r2SCAN+rVV10 run on bare W(110), surface W atom (bonded to 10 W, and to Hf of the adsorbate; level with the adsorbate-free surface's top heavy atom; one of 2 alike) beside intact adsorbed HfCp(NMe2)3, coverage 0.88 per nm² (remark: partly dissociated, with a bond stretched by over 18%) finished: minimum bond distance r_min(W–W) = 2.66 angstrom, maximum W–W bond length = 3.25 angstrom, W–Hf bond length to the adsorbate = 3.02 angstrom